DFT results

When an O atom (bonded to 2 Ga and 1 Zn at 1.81 to 2.02 Å) (the higher in coupling of 2 such) in amorphous phase of In-Ga-Zn-O with 1:3:2 cation stoichiometry (no defects, quench #5) is calculated with r2SCAN with semicore states (remark: such values missed their lab check; a learned potential made the glass), the ¹⁷O quadrupole coupling C_Q (eQV_zz/h) is 5.53 MHz. When an O atom (bonded to 1 In and 3 Zn; 2.45 Å from the defect) at an O vacancy holding two H (charge +2; as one H on metal and a hydroxyl; the missing O was bonded to 2 In and 2 Zn; nearest metals In at 2.0 Å, Zn at 2.1 Å, In at 2.7 Å, Zn at 3.3 Å and Zn at 3.4 Å) in amorphous In-Zn mixed oxide with a molar In-to-Zn ratio of 2:1 is calculated with HSE06 on r2SCAN geometries (remark: such values missed their lab check; a learned potential made the glass), the ¹⁷O quadrupole coupling C_Q (eQV_zz/h) is -2.37 MHz. When an O atom (neighbours Ga at 2.00 Å (which has 5 O), Zn at 2.03 Å (5 O), Zn at 2.08 Å (4 O), In at 2.10 Å (4 O); 2.91 Å from the defect) at an O vacancy (charge +2; the missing O was bonded to 1 In, 1 Ga and 1 Zn; nearest metals In at 2.6 Å, Zn at 2.9 Å and Zn at 3.4 Å) in reduced-density amorphous InGaZnO₄ (ρ = 5.24 g cm⁻³) is calculated with LAK on r2SCAN geometries (remark: such values missed their lab check; a learned potential made the glass; includes a lasting rearrangement of the glass), the ¹⁷O quadrupole coupling C_Q (eQV_zz/h) is -2.11 MHz and the electric field gradient asymmetry parameter is 0.47. We ran r2SCAN on an O atom (bonded to 1 In, 1 Ga and 2 Zn; 2.72 Å from the defect) at interstitial H (charge -1; as H on metal; nearest metals Zn at 1.6 Å, Zn at 2.0 Å, Zn at 2.5 Å, Zn at 2.7 Å and Zn at 3.1 Å) in amorphous In-Ga-Zn oxide (In:Ga:Zn = 1:1:4) (remark: such values missed their lab check; a learned potential made the glass; usually not the lowest form at this charge) and found that its ¹⁷O quadrupole coupling C_Q (eQV_zz/h) is -3.05 MHz and its electric field gradient asymmetry parameter is 0.46.